Q: What does ωB97M-V//r²SCAN+rVV10 give for the reaction Sc(C2H5)2* + F* + Zn(C2H5)2(g) → Sc(C2H5)3* + ZnF(C2H5)(g) at a top Sc atom (originally bonded to 5 F) on ScF3(100) at its fivefold site (1.62 nm² cell) (remark: not checked against measurements; includes a rearrangement of the surface)?
A: The ligand-uptake reaction energy is 1.94 eV.

Q: What does ωB97M-V//r²SCAN+rVV10 give for the reaction Zr(C2H5)3* + F* + C2H6(g) → Zr(C2H5)4* + HF(g) at a top Zr atom (originally bonded to 6 F; already out on the surface, 6.4 Å from its lattice site) on fluorinated ($\bar{1}$11)-oriented slab of monoclinic ZrO$_2$ with 18.0 × 10¹⁴ fluorine atoms per cm² (rebuilt surface structure, A$_{cell}$ = 1.33 nm²) (remark: not checked against measurements; includes a rearrangement of the surface; the surface has many rebuilt forms, and lower ones may exist; the surface is metastable, as it has a lower form)?
A: The ligand-uptake reaction energy is 3.20 eV.

Q: What does RPBE//r²SCAN+rVV10 give for the reaction Ga(dmae)* + F* + Hdmae(g) → Ga(dmae)2* + HF(g) (dmae = 2-dimethylaminoethoxide) at a top Ga atom (originally bonded to 5 F) on (01$\bar{1}$2) GaF$_3$ at the fivefold site (A = 2.01 nm² per surface cell) (remark: not checked against measurements; a state may be metastable)?
A: The ligand-uptake reaction energy is 0.44 eV.

Q: What does RPBE//r²SCAN+rVV10 give for the reaction ZrH* + F* + H2(g) → ZrH2* + HF(g) at the added Zr atom (originally bonded to 6 F) on β-ZrF$_4$(100) + 1 ZrF$_4$ unit (A = 1.54 nm² per surface cell) (remark: not checked against measurements)?
A: The ligand-uptake reaction energy is 2.23 eV.

Task: estimate the RPBE//r²SCAN+rVV10 result for the reaction Cr* + F* + Hacac(g) → Cr(acac)* + HF(g) at a top Cr atom (originally bonded to 5 F) on (01$\bar{1}$2) CrF$_3$ at the fivefold site (A = 1.27 nm² per surface cell) (remark: not checked against measurements).
Answer: ligand-uptake reaction energy -0.05 eV

Q: What does RPBE//r²SCAN+rVV10 give for the reaction Cu* + Cl* + CH3OH(g) → Cu(OCH3)* + HCl(g) at a top Cu atom (originally bonded to 3 Cl) on CuCl(110) (1.60 nm² cell) (remark: not checked against measurements; the whole slab distorted, so it may not be the real surface)?
A: The ligand-uptake reaction energy is 1.01 eV.

Q: What does r²SCAN+rVV10 give for the reaction Zr* + F* + SiI4(g) → ZrI* + SiFI3(g) at a top Zr atom (originally bonded to 6 F) on amorphous-state ZrF$_4$ (A = 1.39 nm² per surface cell) (remark: not checked against measurements; one site of one small amorphous model)?
A: The ligand-uptake reaction energy is -0.20 eV.

Q: What does RPBE//r²SCAN+rVV10 give for the reaction Mn(PEt3)* + PEt3(g) → Mn(PEt3)2* at a top Mn atom (originally bonded to 5 Cl) on MnCl2(10-14) (1.58 nm² cell) (remark: not checked against measurements; a state may be metastable)?
A: The ligand-uptake reaction energy is 0.61 eV.